Simulation summary

Formula, Space group, Functional, ε2 at 0.5 eV excluding the intraband (Drude) term, ε2 at 0.75 eV excluding the intraband (Drude) term, ε2 at 1 eV excluding the intraband (Drude) term, ε2 at 1.25 eV excluding the intraband (Drude) term, ε2 at 1.5 eV excluding the intraband (Drude) term, ε2 at 2 eV excluding the intraband (Drude) term
Hf₂InB₂, Cmmm, DFT (r2SCAN), 18, 20, 19, 19, 18, 19
Y₂Ir₄CuGa₃, P4̄m2, DFT (r2SCAN), 52, 41, 37, 32, 26, 21